C2H5 on Ni(111), surface cell area 0.85 nm² / r2SCAN+rVV10//rev-vdW-DF2 (remark: not checked against measurements) / mean reaction energy per adsorbate for forming the adlayer from CH4(g) and H2(g), at 1.2 nm⁻² 1.05 eV / mean reaction energy per adsorbate for forming the adlayer from CH4(g) and H2(g), at 2.4 nm⁻² 1.06 eV / mean reaction energy per adsorbate for forming the adlayer from CH4(g) and H2(g), at 3.5 nm⁻² 1.07 eV / mean reaction energy per adsorbate for forming the adlayer from CH4(g) and H2(g), at 4.7 nm⁻² 1.06 eV / mean reaction energy per adsorbate for forming the adlayer from CH4(g) and H2(g), at 5.9 nm⁻² 1.25 eV / mean reaction energy per adsorbate for forming the adlayer from CH4(g) and H2(g), at 7.1 nm⁻² 1.35 eV
bare Ru(0001) versus hydroxylated monoclinic ZrO2(-111), with 4.5 bridging OH per nm², initial uptake of tricarbonyl(trimethylenemethane)ruthenium after the inhibitor butanal (100 Pa; a layer with a one-molecule gap in each cell wherever it stays), precursor at 10 Pa / transition-state theory on optB88-vdW//r2SCAN+rVV10 (no better than guessing on published processes) (remark: r2SCAN+rVV10 missed its lab check on sticking probabilities; first steps on ideal surfaces, not a film's selectivity; the limits are for a further step that takes 1 s or no time; this approach missed its lab check on selectivity; uptake on Ru(0001) is rough; uptake on ZrO2 is rough) / minimum log10 ratio of the uptake rate on Ru(0001) to that on ZrO2 at 150 °C 1.8 / minimum log10 ratio of the uptake rate on Ru(0001) to that on ZrO2 at 250 °C 1.7 / minimum log10 ratio of the uptake rate on Ru(0001) to that on ZrO2 at 350 °C 1.6 / orders of magnitude by which uptake on Ru(0001) is faster than on ZrO2 at 150 °C, upper limit 5.9 / orders of magnitude by which uptake on Ru(0001) is faster than on ZrO2 at 250 °C, upper limit 7.3 / orders of magnitude by which uptake on Ru(0001) is faster than on ZrO2 at 350 °C, upper limit 6.6